InGaPSb (#160), neutral Ga antisite on the In site, -0.75% biaxial strain in the (0001) plane of the ordered structure, 28-atom supercell
functional: B3LYP
computed widest gap near the Fermi level: 0.892 eV
computed gap between filled and empty levels: 0.892 eV

CdTe
functional: DFT (LDA)
bulk modulus: 46 GPa
observed: bulk modulus = 43.7 GPa

ScAlN2 (#166), Si substitutional on Al, site fraction 1/7
functional: DFT-PBE
substitution energy: 1.84 eV

(0001)-oriented TaSi surface (#194), slab thickness = 14.8 Å
functional: DFT-r2SCAN
remark: doubtful: it includes the strain energy of another functional's geometry
surface energy: 1.41 J/m²